Calculated properties

When MgMoTeO₆ [P2₁2₁2] is calculated with r2SCAN+rVV10, the crystal density is 4.91 g/cc, the formation energy ΔE_cp relative to the most competing phases is 11 meV/atom and the crystal binding energy relative to isolated atoms is 5.10 eV atom⁻¹. We ran r2SCAN on ScGaAl₂O₆ [P2₁/m] and found that its crystal density is 4.14 g/cc, its formation energy ΔE_cp relative to the most competing phases is 34 meV/atom and its crystal binding energy relative to isolated atoms is 6.20 eV atom⁻¹.